DFT results

In4Ga5Sn2 (P2/m) by r2SCAN → worst-axis resistivity scaling figure of merit ρ0 × λ 12.6 ×10⁻¹⁶ Ω m²
RbNb₂PSe₁₀ (Pc) by r2SCAN+rVV10 → m*_DOS (electrons) 8.1 m₀, Nc at 300 K 5.8e+20 cm⁻³, ΔE to next CB 0.00 eV, mh* 2.5 m₀, m*_DOS,h 5.4 m₀, 300 K effective density of valence-band states NV 3.2e+20 cm⁻³
CaHfO3 (I4/mcm) by r2SCAN → principal EFG component Vzz at the Ca site -4.56 ×10²¹ V/m², asymmetry parameter η of the Ca EFG tensor 0.00, magnitude of the Ca quadrupole coupling constant 4.50 MHz, highest nuclear quadrupole resonance frequency of calcium 0.964 MHz, principal EFG component Vzz at the Hf site -4.71 ×10²¹ V/m², asymmetry parameter η of the Hf EFG tensor 0.00
CaYMo₂O₈ (I4̄) by HSE06 → calculated lowest direct bandgap 1.62 eV
MgRhCu₂ (F4̄3m) by r2SCAN → absorption cross section per unit volume of a small sphere in water from 400 to 700 nm 20 μm²/μm³, absorption cross section per unit volume of a small sphere in water from 700 to 1350 nm 5.1 μm²/μm³
NiTi(PO4)2 (P21/m) by r2SCAN+U → calculated lowest direct bandgap 3.11 eV
Sc₂SbTe (P6₃/mmc) by r2SCAN+rVV10 → Sc 3d PDOS per atom integrated over occupied states 1.9, band center ε_3d − EF of occupied Sc states -2.61 eV, Sb 5s PDOS per atom integrated over occupied states 1.6, band center ε_5s − EF of occupied Sb states -9.98 eV, Sb 5p PDOS per atom integrated over occupied states 4.0, band center ε_5p − EF of occupied Sb states -3.06 eV
SrRh₂(P₂O₇)₂ (P1̄) by HSE06 → calculated electronic band gap 3.5 eV
YAg₃Pd₄O₁₂ (Im3̄) by r2SCAN → wavelength at the reflectance minimum 430 nm, dip reflectance 37 %
C₁₇H₁₆OS (P1̄) by r2SCAN+rVV10 → stiffness matrix element C44 7.6 GPa, stiffness matrix element C55 6.3 GPa, stiffness matrix element C66 2.8 GPa, stiffness matrix element C14 -0.5 GPa, stiffness matrix element C15 0.1 GPa, stiffness matrix element C16 1.2 GPa
Y₂Ir (Pnma) by r2SCAN → unscreened Drude plasma frequency ħω_p 2.69 eV, unscreened plasma energy (minimum over polarisation directions) 1.99 eV, first (lowest) plasmon energy 12.69 eV, solar absorptance of an opaque sample 48 %, daylight transmission at 10 nm thickness 29 %, bandwidth of hyperbolic dispersion 0.00 eV
Mg₂Rh₃Zn (Cmmm) by r2SCAN → interband ε2 at 3 eV 10, interband ε2 at 5 eV 5.2